DFT results

YbPdZn, (001) film, about 8 Å thick
functional: TM
electronic density of states near the Fermi level (within about 0.2 eV): 0.468 states/eV per atom

HfNb₂CN₂(110) slab (#107), 6.7 Å thick
functional: r2SCAN+SOC
electronic density of states near the Fermi level (within about 0.2 eV): 0.343 states/eV per atom

CoSn₄(010) slab (#68), 5.7 Å thick
functional: r²SCAN
remark: doubtful: this method may have relaxed the cell to another structure than the given one
electronic density of states near the Fermi level (within about 0.2 eV): 0.540 states/eV per atom

TaPt₂(001) slab (#71), 12.7 Å thick
functional: BLYP
electronic density of states near the Fermi level (within about 0.2 eV): 0.847 states/eV per atom

ZnIr₂Sn₂(101̄1) slab (#164), 12.4 Å thick
functional: GGA-PBEsol
electronic density of states near the Fermi level (within about 0.2 eV): 0.434 states/eV per atom

HfRhAs(101̄0) slab (#189), 17.2 Å thick
functional: GGA-PBEsol
electronic density of states near the Fermi level (within about 0.2 eV): 0.522 states/eV per atom

AuSn₂Bi (#160)
functional: MVS
electronic density of states near the Fermi level (within about 0.2 eV): 0.513 states/eV per atom
mean Fermi speed: 9.079 10⁵ m/s

MnRhCoZn(110) slab (#216), 6.1 Å thick
functional: HSE
electronic density of states near the Fermi level (within about 0.2 eV): 0.370 states/eV per atom
spin polarisation of the electronic states near the Fermi level: -23.74 %
maximum local spin moment: 4.201 μB

RuRhPtAl₃(010) slab (#38), 8.3 Å thick
functional: HSEsol
electronic density of states near the Fermi level (within about 0.2 eV): 0.264 states/eV per atom

Pt₂Pd(110) slab (#139), 7.8 Å thick
functional: HSE
electronic density of states near the Fermi level (within about 0.2 eV): 0.921 states/eV per atom

BaIr₈P₄(110) slab (#87), 22.0 Å thick
functional: DFT-LDA
electronic density of states near the Fermi level (within about 0.2 eV): 0.409 states/eV per atom

Sc₂GeN(112̄0) slab (#194), 8.0 Å thick
functional: r2SCAN+rVV10
electronic density of states near the Fermi level (within about 0.2 eV): 0.608 states/eV per atom

Ba₂Sr₇(101̄0) slab (#164), 11.6 Å thick
functional: WC
electronic density of states near the Fermi level (within about 0.2 eV): 0.956 states/eV per atom

Mg₄Sn₃(100) slab (#71), 4.9 Å thick
functional: GGA-PBEsol
electronic density of states near the Fermi level (within about 0.2 eV): 0.525 states/eV per atom

La₆Ag₂Zn (#164)
functional: HSE
electronic density of states near the Fermi level (within about 0.2 eV): 0.932 states/eV per atom

Ti₆CN₂(001) slab (#136), 4.6 Å thick
functional: mBEEF
electronic density of states near the Fermi level (within about 0.2 eV): 1.035 states/eV per atom